| compound | space group | theory | remark | electron band mass [mₑ] |
|---|---|---|---|---|
| Pb3Ge3WO12 | #146 | PBE | doubtful | 2.65 |
| KLaHf2O6 | #121 | LDA | doubtful | 1.80 |